DFT results

Task: estimate the DFT-PBEsol result for InScN2 (I-42d).
Answer: stiffness matrix element C13 126.8 GPa, stiffness matrix element C33 176.9 GPa, stiffness matrix element C44 68.52 GPa, Poisson's ratio (Voigt–Reuss–Hill average) 0.359, longitudinal wave speed c_L in a polycrystal 6.158 km s⁻¹ and S-wave velocity of the polycrystalline material 2.888 km s⁻¹

Q: What does DFT-PBEsol give for InGaAlP3 (P3m1)?
A: The stiffness matrix element C13 is 42.33 GPa, the stiffness matrix element C33 is 156.2 GPa, the stiffness matrix element C44 is 36.92 GPa, the Poisson's ratio (Voigt–Reuss–Hill average) is 0.272, the empirical Vickers hardness estimate is 6.333 GPa and the longitudinal wave speed c_L in a polycrystal is 5.899 km s⁻¹.